First-principles data

r²SCAN gives Ba2PF (C2/m) a density of 4.55 g/cm³, an energy above competing phases of 11 meV/atom and a cohesive energy of 4.42 eV/atom.

r2SCAN+rVV10 gives Pt2TiSiS6 (Cmcm) a density of 5.75 g/cm³, an energy above competing phases of 141 meV/atom, a cohesive energy of 4.79 eV/atom and a states at Fermi level of 0.21 per eV per atom.

r2SCAN+rVV10 predicts that Hf2PNS (P-3m1) has a density of 8.17 g/cm³, an energy above competing phases of 62 meV/atom, a cohesive energy of 6.65 eV/atom and a states at Fermi level of 0.04 per eV per atom.

r2SCAN+rVV10 predicts that ZrVTe4 (P21/m) has a density of 6.64 g/cm³, an energy above competing phases of 124 meV/atom, a cohesive energy of 4.17 eV/atom and a states at Fermi level of 0.47 per eV per atom.

r2SCAN+rVV10 predicts that CrRuTe3 (C2/m) has a density of 7.73 g/cm³, an energy above competing phases of 106 meV/atom, a cohesive energy of 3.90 eV/atom and a states at Fermi level of 0.27 per eV per atom.

r2SCAN+rVV10 predicts that WMoO5 (P21/c) has a density of 7.42 g/cm³, an energy above competing phases of 60 meV/atom, a cohesive energy of 6.29 eV/atom and a states at Fermi level of 0.12 per eV per atom.

r²SCAN gives MgScTiS4 (Imma) a density of 2.80 g/cm³, an energy above competing phases of 44 meV/atom, a cohesive energy of 4.99 eV/atom and a states at Fermi level of 0.24 per eV per atom.

r2SCAN+rVV10 predicts that Cu5(BO3)Se (R32) has a density of 6.17 g/cm³, an energy above competing phases of 271 meV/atom, a cohesive energy of 4.50 eV/atom and a states at Fermi level of 0.49 per eV per atom.

r²SCAN predicts that NbCr4Al7 (P4/mmm) has a density of 4.53 g/cm³, an energy above competing phases of 100 meV/atom, a cohesive energy of 4.01 eV/atom and a states at Fermi level of 0.29 per eV per atom.

r²SCAN gives ScInO3 (C2/m) a density of 5.46 g/cm³ and a cohesive energy of 5.75 eV/atom.

r²SCAN gives V3MnGa2N2 (P63/mmc) a density of 6.68 g/cm³, an energy above competing phases of 74 meV/atom, a cohesive energy of 4.82 eV/atom and a states at Fermi level of 0.70 per eV per atom.

r²SCAN predicts that CuSc2O4 (C2/c) has a density of 4.23 g/cm³, an energy above competing phases of 45 meV/atom and a cohesive energy of 6.26 eV/atom.